## MoSe2, nanosheet, under an in-plane biaxial strain of +1.5%
PBE results
ionization energy: 5.4 eV

## In2GaAlN4 (I-4), +1.5% biaxial strain in the (001) plane
PBEsol results
remark: doubtful
mean clamped-ion dielectric constant: 7.010
mean long-wavelength refractive index: 2.648